DFT results

Task: estimate the r2SCAN+rVV10 result for a-SiBON (20.6 at.% Si, 18.3 at.% B, 45.8 at.% O and 15.3 at.% N) (remark: a learned potential made the glass; the cells have voids).
Answer: ε_∞ 2.55 and zero-frequency dielectric constant 4.45